formula; system; functional; remark; result
NH2/H-terminated AlN(10-10) (one NH2 on each surface Al, one H on each surface N); band of the antisymmetric N-H stretch of weakly hydrogen-bonded NH2 bonded to Al and Mo (one mode per cell) at the reacting site after the step N-H* + MoO2Cl2 → N-MoO2Cl* + HCl, slab model with a cell area of 0.9 nm²; PBEsol; the product may have lower forms; harmonic wavenumber 3390 cm-1
the gas-phase reaction MoCl5 + Si(OH)(OSiH3)3 → Mo(OSi(OSiH3)3)Cl4 + HCl; "second reactant: a molecular model of a lone silanol; surface modeled: silica"; transition-state theory with Eckart tunneling on ωB97M-V//ωB97X-D3(BJ); not checked against measurements; "log10 of the reaction probability per collision (100 °C, high-pressure limit) -7.5; log10 of the reaction probability per collision (200 °C, high-pressure limit) -7.6; log10 of the reaction probability per collision (300 °C, high-pressure limit) -7.5; log10 of the reaction probability per collision (400 °C, high-pressure limit) -7.5"
α-cristobalite SiO2(101) slab with a surface concentration of 4.9 F atoms per nm²; ligand transfer F* + Si(CH3)4 → CH3* + SiF(CH3)3, which hands CH3 to a top Si atom (originally bonded to 3 O and 1 F), in-plane supercell area: 1.63 nm2; transition-state theory on HSE06-D3(BJ)//r2SCAN+rVV10; r2SCAN+rVV10 missed its lab check on barriers; "log10 of the rate constant of crossing the barrier in s⁻¹ (from the adsorbed state, 150 °C) -18.6; log10 of the rate constant of crossing the barrier in s⁻¹ (from the adsorbed state, 250 °C) -12.8; log10 of the rate constant of crossing the barrier in s⁻¹ (from the adsorbed state, 350 °C) -8.8"
CO(a) → C(a) + O(a) over the N/Ti-terminated TiN(100) facet; -; r2SCAN+rVV10//rev-vdW-DF2; not checked against measurements; reaction energy (each species adsorbed separately) 0.40 eV
the reaction CNH* → CN* + H* on Al-terminated Al3Ta(110); -; r2SCAN+rVV10//rev-vdW-DF2; not checked against measurements; reaction energy (each species adsorbed separately) -0.08 eV
amorphous Si44N62H26 (a model of SiN:H at 20 at.% H concentration); one H2 molecule; PBE0-D3(BJ) on r2SCAN+rVV10 geometries; "not checked against measurements; the glass is a bond-switching model"; "barrier to permeation (highest point of the easiest path through the glass, relative to the free gas, median over 5 cells) 0.79 eV; barrier to diffusion (highest point of the easiest path through the glass, relative to the lowest site, median over 5 cells) 0.84 eV"
amorphous InGaZnO4 generated with a cooling rate of 270 K/ps; "O atom (bonded to 2 Ga and 1 Zn; 3.16 Å from the defect) at an O vacancy (charge 0; the missing O was bonded to 1 In and 3 Zn; nearest metals In at 1.4 Å, Zn at 1.7 Å, Zn at 2.1 Å, Zn at 2.4 Å and Ga at 3.7 Å)"; HSE06 on r2SCAN geometries; "such values missed their lab check; a learned potential made the glass; the sign means little, as η is near 1"; quadrupole coupling C_Q of ¹⁷O -2.56 MHz
c-silicon; Zn_Si–As_Si complex, charge -1, atom: Si with 1 Zn at 2.34 Å and 3 Si at 2.34 Å, 2.3 Å from the defect; HSE06 ΔSCF on r2SCAN geometries; "such values missed their lab check; one k-point can split like atoms by about 0.3 eV; the frozen core may make Si's shifts 10 to 20% too large"; core-level Si 2p binding-energy shift (relative to the perfect crystal) -1.04 eV
elementary step CC(CF3)O* + * → CF3CO* + C* on Rh(211); -; rev-vdW-DF2; this method missed its lab check; activation barrier from the adsorbed reactant 1.12 eV
Rh adatom on free-standing O-doped 1H-TaS2 monolayer (one upper-face S replaced by O); adsorption from the upper side, 48 sheet atoms per supercell; rev-vdW-DF2; -; work function (on the atom's side) 5.79 eV
gaseous P(nPr)Cl2; -; PBE0-D3(BJ); -; "P-C distance (centre to ligand) 1.833 Å; P-Cl distance (centre to ligand) 2.061 Å; intrinsic atomic orbital charge on the central P 0.67 e; Bader charge on the central P 1.58 e"
H atom transfer from adsorbed CH3CHCHC to the Si-terminated NbSi2(10-12) surface, leaving CH2CHCHC*; -; harmonic transition-state theory on r2SCAN+rVV10//rev-vdW-DF2; the same calculation in rev-vdW-DF2 missed its lab check on barriers; "log10 of the forward rate constant in s⁻¹ (200 °C) -0.2; log10 of the forward rate constant in s⁻¹ (300 °C) 2.1; log10 of the forward rate constant in s⁻¹ (400 °C) 3.8; log10 of the backward rate constant in s⁻¹ (300 °C, per site at unit coverages) 3.7"